At the WC level, MnTlSn (I4mm, #107) shows a density of states within about 0.2 eV of the Fermi energy of 0.711 states/eV per atom, a ⟨v_F⟩ of 4.943 10⁵ m/s, a spin polarization P close to the Fermi level of -35.84 % and a largest local spin magnetic moment μ_spin of 3.386 μ_B.

At the HSE06 level, La3O2S (P-3m1, #164) shows a density of states within about 0.2 eV of the Fermi energy of 0.320 states/eV per atom.

According to LAK, HfIn2Al (I-4m2) has a density of states within about 0.2 eV of the Fermi energy of 0.314 states/eV per atom and a ⟨v_F⟩ of 7.251 10⁵ m/s.

According to BEEF-vdW, L21 Ni2MgSb has a density of states within about 0.2 eV of the Fermi energy of 0.451 states/eV per atom and a ⟨v_F⟩ of 5.920 10⁵ m/s.

According to r²SCAN+SOC, PtCu2Al (P2/m) has a density of states within about 0.2 eV of the Fermi energy of 0.309 states/eV per atom and a ⟨v_F⟩ of 6.817 10⁵ m/s.

According to r²SCAN+D3(BJ)-ATM, BaLaTi2O5 (P4/mmm, #123) has a density of states within about 0.2 eV of the Fermi energy of 0.373 states/eV per atom.

At the HSE06 level, TaMo4 (R-3m, #166) shows a density of states within about 0.2 eV of the Fermi energy of 0.390 states/eV per atom.

According to PBEsol, MgCo3Al2 (P4/mmm) has a density of states within about 0.2 eV of the Fermi energy of 0.465 states/eV per atom, a G_Hill of 106.2 GPa, a modulus of elasticity (Hill average) of 258.9 GPa, an elastic stiffness constant C11 of 272.2 GPa, an elastic stiffness constant C12 of 101.1 GPa and an elastic stiffness constant C13 of 97.59 GPa.

At the OFR2 level, MgLa3Y2 (P4/mmm, #123) (+0.75% [110] uniaxial strain) shows a density of states within about 0.2 eV of the Fermi energy of 1.466 states/eV per atom, an energy difference ΔE with respect to the unstrained lattice of 0.126 meV/atom and a uniaxial stress (tension positive) of 0.158 GPa.

At the HSE12s level, CuSe (copper(II) selenide) (Pmmn, #59) shows a density of states within about 0.2 eV of the Fermi energy of 0.355 states/eV per atom.

According to HSE06, Ba2YZrO6 (C2/m, #12) (biaxially strained by +2.4% in the (001) plane) has a density of states within about 0.2 eV of the Fermi energy of 0.633 states/eV per atom, an energy difference ΔE with respect to the unstrained lattice of 10.28 meV/atom and a ⟨σ_∥⟩ (tension positive) of 4.492 GPa.

According to r²SCAN+SOC, ScAu2Ga (Fm-3m, #225) has a density of states within about 0.2 eV of the Fermi energy of 0.402 states/eV per atom and a ⟨v_F⟩ of 7.763 10⁵ m/s.